## Cs₂TiF₄Cl₂ (010) surface (#12), 13.7 Å slab
DFT (PBEsol) results
ionization energy: 7.13 eV

## HfAuZn₄ (112̄0) surface (#191), 6.4 Å slab
HSE06 hybrid DFT results
work function: 4.47 eV